Calculated properties

| crystal | space group | system | method | remark | result |
|---|---|---|---|---|---|
| amorphous SiBCN with 8 at.% H (Si28B24N54C8H10 model) | - | reaction B-N + HBr → B-Br + H-N of one molecule with one B-N bond, one bond picked for low ETS, r = 1.46 Å, attacked B coordination: 2 N + 1 C, leaving N coordination: 1 B + 2 Si at 109°/114° to the bond | r2SCAN+rVV10 | this method missed its lab check on reaction energies; the glass is a bond-switching model; this glass's gap and easiest reactions may be those of defects; the molecule falls apart with no barrier; the attacked bond doesn't fully break | free energy of reaction (each gas at 1 bar, 25 °C) -0.60 eV; free energy of reaction (each gas at 1 bar, 400 °C) -0.01 eV; free energy of reaction (each gas at 1 bar, 900 °C) 0.75 eV |
| surface reaction of adsorbed Al(CH3)2ClI with adsorbed Cu, giving adsorbed Al(CH3)ClI and Cu(CH3), on the mixed Al/Cu-terminated (101) face of θ-CuAl2 | - | - | rev-vdW-DF2 | - | Al-C distance in the transition state (breaking bond) 2.56 Å; C-Cu distance in the transition state (forming bond) 2.03 Å; magnitude of the transition state's imaginary frequency (rigid slab) 113 cm-1; net Bader charge on the adsorbate in the transition state -1.33 e; zero-point correction to the forward barrier -0.02 eV |
| gaseous Ru(CO)3(NMe3) | - | name: tricarbonyl(trimethylamine)ruthenium | binary-encounter-Bethe (BEB) theory on G0W0 levels//ωB97X-D3(BJ) | not checked against measurements | total electron-impact ionization cross section at 50 eV 25.5 Å²; total electron-impact ionization cross section at 70 eV 27.5 Å²; total electron-impact ionization cross section at 100 eV 27.3 Å²; total electron-impact ionization cross section at 200 eV 22.3 Å²; total electron-impact ionization cross section at 500 eV 13.5 Å²; total electron-impact ionization cross section at 1000 eV 8.25 Å² |
| Si–C bond cleavage in the low-k organosilicate cluster model Si(OSiH3)2(OH)–CH3 by OH⁻ with N(CH3)4⁺ in aqueous solution | - | 3 more waters included explicitly, 1 mol dm⁻³ etchant with its components already associated, proceeds associatively | r2SCAN-D4/SMD//B3LYP-D4 | this method missed its lab check; B3LYP-D4 and ωB97M-V disagree, so the saddle may be misplaced | Gibbs energy barrier at 25 °C (largest rise from the reactants or any minimum reached first) 141.4 kJ/mol; log10 of the Eyring rate per bond in s⁻¹ (25 °C, 1 mol/L of preassociated etchant) -12.0 |
| the reaction CHCHCHCHCCHCH* → CHCHCCHCHCHC* + H* on Rh(100) | - | - | rev-vdW-DF2 | this method missed its lab check | activation barrier from the adsorbed reactant 0.56 eV |
| tetragonal Hf0.5Zr0.5O2 (P42/nmc) whose cation sites are 3.12% Al and 3.12% Gd and whose O sites are 1.56% vacant for charge compensation | - | stress-free, Hf15Zr15AlGdO63 SQS supercell, one configuration | r2SCAN+rVV10 | - | mean Bader charge of Al 2.59 e; mean Bader charge of Hf 2.73 e; mean Bader charge of Zr 2.69 e; mean Bader charge of Gd 2.22 e; mean Bader charge of O -1.37 e |
| polar o-Hf0.5Zr0.5O2 co-doped on the cation sublattice with Ge (6.25%) and Ce (6.25%) | - | zero stress, single Hf14Zr14Ge2Ce2O64 SQS cell, homogeneous polarization switching with polar and spacer layers interchanged | r2SCAN+rVV10 | - | mean travel of the anions relative to the cations 0.463 Å; effective charge of an anion over its travel -1.93 e |
| amorphous Ga-Zn oxide (Ga:Zn = 1:2) | - | Zn atom (neighbours O at 1.96, 1.99, 2.04 and 2.17 Å; nearest metal Zn at 3.00 Å; 2.27 Å from the defect) at interstitial H (charge +1; as a hydroxyl; nearest metals Zn at 2.3 Å, Zn at 2.5 Å, Ga at 2.6 Å, Zn at 2.8 Å and Zn at 2.9 Å) | LAK ΔSCF on r2SCAN geometries | not checked against measurements; a learned potential made the glass; without the cell's charged background, about 0.2 eV higher per unit of positive charge | core-level Zn 2p binding-energy shift (relative to its element's mean in the defect-free film) 0.18 eV |
| Cd-doped InAlP2 (P-4m2, 6.25% of Al sites substituted, 6.8×10²⁰ cm⁻³) | - | chemically ordered alloy, periodic neutral impurities, r2SCAN lattice of the undoped host, spin-orbit coupling neglected | TASK on r2SCAN geometries | not checked against measurements | Fermi level below the valence band edge (undoped host with as many holes in jellium) 0.218 eV |
| a free-standing (011) film of 8 cation layers cut from polar orthorhombic (Pca21) Hf0.5Zr0.5O2 | - | polar axis c, Hf and Zr in alternate planes, with 1 × (NH2⁻ added on the positive face and H⁺ added on the negative face) per 37 Å² cell | PBEsol on r2SCAN+rVV10 geometries | not checked against measurements; the bare film is only metastable | energy change from the bare film (per pair of charges put on the faces, taking up NH3, negative if favorable) -2.019 eV |
| niobium disilicide | P6_222 | platinum-for-niobium substitution (PtNb), rich limits from the elemental reference phases or the onset of spontaneous vacancy formation, neglecting secondary compound phases | RPBE on r2SCAN geometries | not checked against measurements | solution energy (Nb-rich, Pt from bulk Pt) 1.68 eV; solution energy (Si-rich, Pt from bulk Pt) 0.10 eV |
| Ti adatom on free-standing monolayer TiS3 | - | - | r2SCAN+rVV10 | depends on the cell's size; such values missed their lab check | transition level above valence band (+2/+1) -0.37 eV; transition level below conduction band (+2/+1) 0.89 eV; transition level relative to the vacuum level (+2/+1) -5.96 eV |
| six-coordinate site of α-AlF3(01-12) | - | reaction Al(py)2* + 3 F* → Al vacancy + AlF3(py)2(g) (py = pyridine) at a top Al atom (originally bonded to 6 F), 1.92 nm² surface cell | HSE06-D3(BJ)//r2SCAN+rVV10 | not checked against measurements; a state may be metastable | desorption energy of the etch product 4.84 eV |
| anatase titanium dioxide | - | nitrogen-magnesium pair (NO–MgTi), charge 0, spin 1/2, about Cs symmetry, nucleus: Ti with 5 O at 1.77 to 2.06 Å and 1 N at 2.02 Å, 2.02 Å from the atom with the most spin | DD-PBE0 on HSE06 geometries | - | isotropic ⁴⁷Ti hyperfine coupling a 3.37 MHz; axial ⁴⁷Ti hyperfine coupling b (A∥ = a + 2b) 0.41 MHz; net spin on the atom (in its Voronoi cell) 0.004 electrons |
| thermal ALD of Mo on Mo(111) from MoF6, then Al(CH3)3 | - | doses: 10 Pa for 2 s then 100 Pa for 10 s, with 5 s purges | a mean-field microkinetic model on optB88-vdW//rev-vdW-DF2 (worse than guessing on published processes) | this model missed its lab check; saturation is unsure, as dense layers rebuild the surface; no growth of Mo, with solid C favoured; that may be false, as this functional puts deposition too far uphill | net Mo growth per cycle (100 °C) 0.00 atoms/nm²; net Mo growth per cycle (200 °C) 0.00 atoms/nm²; net Mo growth per cycle (300 °C) 0.00 atoms/nm²; net Mo growth per cycle (400 °C) 0.00 atoms/nm² |
| Zn2SnO4 (P4122) with Si on 3.12% of the Zn sites (7.7×10²⁰ cm⁻³) | - | periodic array of neutral dopants, site beside 4 O, at the undoped r2SCAN lattice, site symmetry 2, no spin-orbit coupling | LAK on r2SCAN geometries | not checked against measurements; another form is close in energy, and other methods may prefer it | shift on doping of the lowest level into which the valence band edge splits -0.087 eV; spectral weight of the lowest level into which the valence band edge splits 39 %; shift on doping of the second-lowest level into which the valence band edge splits 0.033 eV; spectral weight of the second-lowest level into which the valence band edge splits 51 % |